compound, system, functional, remark, energy cost of releasing the etch product from the surface into the gas phase [eV]
fluorinated monoclinic ZrO₂(1̄11) surface at a F coverage of 18.0 nm⁻², "reaction Zr(OH)2* + 2 F* → Zr vacancy + ZrF2(OH)2(g) at a top Zr atom (originally bonded to 6 F; already out on the surface, 6.4 Å from its lattice site), in a rebuilt form of the surface, 1.33 nm² cell", HSE06-D3(BJ)//r²SCAN+rVV10, "not checked against measurements; a state may be metastable; includes a rearrangement of the surface; the surface has many rebuilt forms, and lower ones may exist; the surface is metastable, as it has a lower form", 3.03